short-circuited Pt(001)/PbTiO₃(001)/Pt(001) capacitor with a tetragonal P4mm film, PbO-terminated film, 17 cation planes, fcc Pt electrodes clamped to the film lattice, abrupt monodomain model, top interface with a full layer of Ba on the outermost cation sites, polarization pointing into the top interface / TASK on r²SCAN+rVV10 geometries (remark: not checked against measurements; carriers spilled into the film in r2SCAN+rVV10, so barriers and fields reflect a pinned band edge, not the interface) / top-interface CBO shift from the stoichiometric-interface value -1.09 eV
amorphous InGaZnO4 of low density (5.24 g/cm³), O atom (bonded to 1 In and 2 Ga; 3.08 Å from the defect) at an O vacancy with one H 2.6 Å away (charge -1; as H on metal; the missing O was bonded to 2 In and 2 Zn; the metals nearest to the vacant site are In at 1.6 Å, In at 2.0 Å, Zn at 2.2 Å, Zn at 2.3 Å and Ga at 3.4 Å) / HSE06 on r²SCAN geometries (remark: such values missed their lab check; a learned potential made the glass; metals trap two of the electrons, and in HSE06 such forms are almost never as stable as charge +1) / ¹⁷O QCC (C_Q) 5.22 MHz
zero-bias MIM junction of FE ZrO₂(111) (Pca2_1) with Ru(0001) on both sides, 6 cation planes thick, hcp Ru strained to fit the film, abrupt single-domain model, polarization counted from cubic fluorite, with 1/2 O removed and 1/2 N added for each outermost cation at its top interface, polarized toward the top interface, planes counted from the interface that the polarization points away from / r²SCAN+rVV10 (remark: not checked against measurements) / plane-resolved DOS at E = EF in cation plane no. 1 0.083 per eV per cation / plane-resolved DOS at E = EF in cation plane no. 2 0.0046 per eV per cation / plane-resolved DOS at E = EF in cation plane no. 3 0.00027 per eV per cation / plane-resolved DOS at E = EF in cation plane no. 4 0.00027 per eV per cation / plane-resolved DOS at E = EF in cation plane no. 5 0.0058 per eV per cation / plane-resolved DOS at E = EF in cation plane no. 6 0.094 per eV per cation
amorphous gallium zinc oxide with an atomic Ga:Zn ratio of 1:1, O atom (bonded to 3 Ga and 1 Zn; 3.47 Å from the defect) at an O vacancy (charge +2; the missing O was bonded to 2 Ga and 1 Zn; nearest metals Zn at 1.6 Å, Ga at 2.2 Å, Ga at 2.6 Å, Zn at 3.2 Å and Ga at 3.3 Å) / r2SCAN meta-GGA (remark: such values missed their lab check; a learned potential made the glass; includes a lasting rearrangement of the glass) / ¹⁷O QCC (C_Q) 2.47 MHz / quadrupole asymmetry parameter η 0.13
CH₂CHC(ads) → CHCHC(ads) + H(ads) on the Ir(100) surface / RPBE//rev-vdW-DF2 (remark: not checked against measurements) / ΔE of reaction with adsorbates at infinite separation -0.09 eV
amorphous Ga-Zn oxide (Ga:Zn = 1:2), O atom (of a hydroxyl; neighbours Ga at 1.92 Å (which has 4 O), Zn at 2.01 Å (4 O), Zn at 2.28 Å (5 O); H at 1.025 Å; 1.02 Å from the defect) at interstitial H (charge +1; as a hydroxyl; nearest metals Ga at 2.2 Å, Ga at 2.4 Å, Zn at 2.5 Å, Zn at 2.7 Å and Zn at 2.9 Å), 1 eV broadening, energy scale calibrated to ZnO's measured peak / r²SCAN with a full core hole (remark: such values missed their lab check; a learned potential made the glass) / E_onset (O K-edge, σ = 0.25 Mb) 533.71 eV / O K-edge XAS intensity-weighted average energy (IWAE, 528–548 eV) 539.77 eV / E_peak of the O K-edge absorption (single peak) 539.0 eV
a Ge dangling bond (backed by two Ge and one O) near the interface of HfO2 on Ge(001), 0.4 Å into the Ge from interface 2, the lower (001) face of Ge against HfO2, total charge 0, reaction: Ge• + H2O → Ge-OH + H / RPBE (remark: one path at one site in one model; the start was held apart, and is no minimum; the released atom ends up bonded, not free; may include a change elsewhere in the stack; the path dips below its start; not checked against measurements) / total-energy change from initial to final state 0.54 eV
CF2 adsorbed on Ge(110), with one H on each top Ge atom, coverage 0.74 per nm², intact / r²SCAN+rVV10 (remark: not checked against measurements; at best metastable, as a reacted form is lower in r2SCAN+rVV10) / adsorption energy E_ads (negative = exothermic) -0.32 eV
cubic In₂O₃, Se replacing O, net magnetization 1 μB (q = +3), 0 μB (q = +2), metastable geometry for q = +2 / DD-r²SCAN (remark: it has rearranged away from the named sites; one charge is never the lowest (negative U); from an extrapolated curve; such barriers missed their lab check, and real ones can be far lower) / classical barrier to electron trapping by the defect in charge state +3, from configuration-coordinate curves 0.06 eV
ζ-Nb₂O₅, Co interstitial / r2SCAN meta-GGA (remark: a lower state may be missing) / local magnetic moment on the Co atom in charge state +7, within its PAW sphere 1.28 Bohr magnetons / local magnetic moment on the Co atom in charge state +5, within its PAW sphere 1.13 Bohr magnetons / local magnetic moment on the Co atom in charge state +4, within its PAW sphere 0.74 Bohr magnetons / local magnetic moment on the Co atom in charge state +2, within its PAW sphere 2.58 Bohr magnetons / local magnetic moment on the Co atom in charge state +1, within its PAW sphere 2.06 Bohr magnetons
a-SiO₂ (normal density, bond-switching model), one Cl2 molecule, at one cell's bottleneck, in a ring of 8 Si and 8 O atoms, centred 2.08 Å from the nearest atom of the undisturbed glass, closest contact Cl to O 2.68 Å / r²SCAN+rVV10 (remark: the glass is a bond-switching model) / jump length across the barrier 6.0 Å / maximum host-atom displacement between the endpoints of the migration step 0.3 Å / single-hop migration barrier from the shallower site (coarser settings) 1.56 eV / ETS − E(deeper site) for that single hop at coarser settings 1.91 eV
HfO₂ on (001) silicon, O atom (bonded to 3 Hf at 2.10 to 2.20 Å; 2.5 Å from the defect's centre; 2.4 Å into the amorphous HfO2 from the interface) at a Si dangling bond (backed by three Si) with added OH (charge 0; 0.5 Å into the amorphous HfO2 from the interface) in a stack / HSE06 hybrid DFT (remark: one small model of the interface) / IAO partial charge on O in the ground state -0.82 e
alpha-AlF₃ (01-12), 6-fold coordinated site, reaction Al(acnac)* + 2 F* → Al vacancy + AlF2(acnac)(g) (acnac = 4-iminopent-2-en-2-olate) at a top Al atom (originally bonded to 6 F), 1.92 nm² slab cell / ωB97M-V//r²SCAN+rVV10 (remark: not checked against measurements) / E_des of the etch product 5.56 eV
O vacancy capturing one H in amorphous In-W-O (In:W = 14:1), EF = EC, 10 sampled sites capable of trapping electrons / HSE06 hybrid DFT (remark: a learned potential made the glass; not checked against measurements; single trapped electrons weren't searched, and may be lower in hybrids) / percentage of sites whose stable charge state is +1 100 %
InAl₃P₄ [P-43m], O interstitial, ordered alloy, chemical potentials referenced to the elemental phases / rev-vdW-DF2 with HSE06 band edges (remark: a lower state may be missing; not checked against measurements) / midgap formation energy -1.84 eV / energetically most favorable charge state, Fermi level halfway between VBM and CBM 0.00 e
cubic GaAs, complex of Se replacing As and antisite Ga on the As sublattice, charge -1, atom: As with 4 Ga at 2.43 to 2.48 Å, 4.0 Å from the defect / HSE06 ΔSCF on r²SCAN geometries (remark: such values missed their lab check; one k-point can split like atoms by about 0.3 eV) / As 3d core-level binding energy shift from the defect-free crystal -0.39 eV
amorphous indium zinc oxide with an atomic In:Zn ratio of 1:5, Zn atom (bonded to 4 O; 3.10 Å from the defect) at interstitial H (charge -1; as a hydroxyl; nearest metals Zn at 2.4 Å, Zn at 2.5 Å, Zn at 2.7 Å, Zn at 2.8 Å and Zn at 2.8 Å) / LAK on r²SCAN geometries (remark: such values missed their lab check; a learned potential made the glass; it may ionize in a larger cell; metals trap two of the electrons, and in HSE06 such forms are almost never as stable as charge +1) / ⁶⁷Zn NQCC (C_Q) 20.4 MHz
missing O atom with 2 H atoms added, near the boundary of amorphous HfO₂ on amorphous SiO₂, in the amorphous SiO₂, 1.5 Å away from interface 1 / HISS (remark: one site in one model; the passivant doesn't stay bonded at the defect; includes a wider rearrangement of the stack; an unsure charge correction; its depth differs with its charge; not checked against measurements) / binding energy of 2 H relative to free atoms (positive = bound), with the Fermi level at the valence band maximum of amorphous HfO₂ 11.25 eV
bare (111)-oriented Rh, band of the torsion of CH3 bonded to three Rh (one mode per cell) at the reacting site after the step InMe3 → InMe2* + Me*, 1.0 nm² per periodic cell / r²SCAN+rVV10 (remark: such values missed their lab check in r2SCAN+rVV10; the product may have lower forms) / ν̃_harm 438 cm^-1 / harmonic wavenumber after deuteration (H → D) 311 cm^-1
4H-SiC, complex of a missing Si atom and S replacing C, 4H polytype, charge -1, spin 1/2, on the hexagonal site of C and the quasi-cubic site of Si, about C1 symmetry, nucleus: Si with 4 C at 1.84 to 1.91 Å, 1.84 Å from the atom with the most spin / r²SCAN on HSE06 geometries (remark: the isotropic part lacks core polarization) / A_iso(²⁹Si) 33.6 MHz / axial spin-dipolar term b of the ²⁹Si A-tensor (A∥ = a_iso + 2b) 0.54 MHz
amorphous gallium zinc oxide with an atomic Ga:Zn ratio of 1:5, O atom (bonded to 1 Ga and 3 Zn; 3.04 Å from the defect) at an O vacancy (charge 0; the missing O was bonded to 1 Ga and 3 Zn; nearest metals Ga at 1.4 Å, Zn at 1.7 Å, Zn at 2.0 Å, Zn at 2.3 Å and Zn at 3.4 Å) / r2SCAN meta-GGA (remark: such values missed their lab check; a learned potential made the glass) / ¹⁷O QCC (C_Q) 2.68 MHz / quadrupole asymmetry parameter η 0.70
α-Ga₂O₃ (R-3c) with 1.56 at.% of the Ga sublattice occupied by Si (6.5×10^20 cm^-3), neutral dopants in a periodic supercell, undoped r2SCAN lattice parameters, without SOC / LAK on r²SCAN geometries (remark: not checked against measurements) / change in VBM energy due to doping, with the host atom cores as reference -0.008 eV / unfolded weight at the valence band edge Ev 97 % / Si contribution to the valence band maximum 0.0 % / EC(doped) − EC(undoped) with the host cores aligned -0.041 eV / unfolded weight at the conduction band edge Ec 100 % / Si character of the CBM 0.6 %
antipolar o-Hf₀.₂₅Zr₀.₇₅O₂ (Pbca) with Ge substituted at 3.12% of the cation sites, zero stress, one Zr₂₄Hf₇GeO₆₄ special quasirandom structure (SQS) / r²SCAN+rVV10 (remark: not checked against measurements) / shortest edge length of the pseudo-cubic unit cell 5.018 Å / second-longest pseudocubic lattice parameter 5.067 Å / longest pseudocubic lattice constant 5.237 Å
IrSi [Pnma], isolated 3.14 nm thick (001) slab, 40 atomic layers thick, terminated on each side by Si 0.89 Å above the next Ir plane before relaxation, current in the [100] direction at 300 K / RPBE on rescaled r²SCAN geometries (remark: not checked against measurements) / ballistic conductance per unit width at E − EF = -0.2 eV 8.55 G₀/nm / ballistic conductance per unit width at E − EF = -0.1 eV 6.58 G₀/nm / ballistic conductance per unit width at E − EF = +0.1 eV 5.53 G₀/nm / ballistic conductance per unit width at E − EF = +0.2 eV 5.43 G₀/nm